Computed values

Formula	Case	Theory	Remark	Result
amorphous form of Ga2O3	O atom (neighbours Ga at 1.76 Å (which has 4 O), Ga at 1.78 Å (4 O)), defect-free, quenched sample 5, 1 eV broadening, energy scale calibrated to ZnO's measured peak	r2SCAN with a full core hole	such values missed their lab check; a learned potential made the glass	onset of the O K-edge absorption (where the cross-section reaches 0.25 Mb) 531.68 eV; centroid of the O K-edge absorption (over 528 to 548 eV) 538.41 eV; peak energy of the O K-edge absorption (1st of 2 peaks) 535.5 eV; peak energy of the O K-edge absorption (2nd of 2 peaks) 541.9 eV
amorphous In-Zn oxide (In:Zn = 1:2)	O atom (neighbours Zn at 2.01 Å (which has 4 O), Zn at 2.01 Å (4 O), Zn at 2.04 Å (4 O), In at 2.21 Å (6 O)), defect-free, quenched sample 7, 1 eV broadening, energy scale calibrated to ZnO's measured peak	LAK with a full core hole on r2SCAN geometries	such values missed their lab check; a learned potential made the glass	onset of the O K-edge absorption (where the cross-section reaches 0.25 Mb) 532.02 eV; centroid of the O K-edge absorption (over 528 to 548 eV) 538.00 eV; peak energy of the O K-edge absorption (the only peak) 534.5 eV
amorphous indium zinc oxide with an atomic In:Zn ratio of 2:1	O atom (neighbours Zn at 1.96 Å (which has 4 O), In at 2.18 Å (5 O), In at 2.19 Å (6 O), In at 2.20 Å (5 O); 2.42 Å from the defect) at an O vacancy (charge +2; the missing O was bonded to 2 In and 2 Zn; nearest metals Zn at 2.1 Å, In at 2.4 Å, Zn at 2.5 Å, In at 2.7 Å and In at 3.2 Å), 1 eV broadening, energy scale calibrated to ZnO's measured peak	r2SCAN with half a core hole	such values missed their lab check; a learned potential made the glass	onset of the O K-edge absorption (where the cross-section reaches 0.25 Mb) 531.23 eV; centroid of the O K-edge absorption (over 528 to 548 eV) 538.68 eV; peak energy of the O K-edge absorption (1st of 4 peaks) 534.2 eV; peak energy of the O K-edge absorption (2nd of 4 peaks) 535.9 eV; peak energy of the O K-edge absorption (3rd of 4 peaks) 538.4 eV; peak energy of the O K-edge absorption (4th of 4 peaks) 543.2 eV
amorphous multicomponent oxide with In, Ga and Zn cations in a mole ratio of 1:4:1	O atom (neighbours Ga at 1.83 Å (which has 4 O), Ga at 1.90 Å (4 O), Zn at 2.00 Å (4 O); 2.4 Å from the defect) at an O vacancy (charge +2; the missing O was bonded to 2 Ga and 1 Zn; nearest metals Ga at 2.3 Å, Zn at 2.4 Å, Ga at 2.6 Å, Ga at 3.5 Å and Ga at 3.6 Å), 1 eV broadening, energy scale calibrated to ZnO's measured peak	LAK with a full core hole on r2SCAN geometries	such values missed their lab check; a learned potential made the glass	onset of the O K-edge absorption (where the cross-section reaches 0.25 Mb) 532.32 eV; centroid of the O K-edge absorption (over 528 to 548 eV) 538.65 eV; peak energy of the O K-edge absorption (1st of 4 peaks) 534.0 eV; peak energy of the O K-edge absorption (2nd of 4 peaks) 538.4 eV; peak energy of the O K-edge absorption (3rd of 4 peaks) 542.1 eV; peak energy of the O K-edge absorption (4th of 4 peaks) 546.5 eV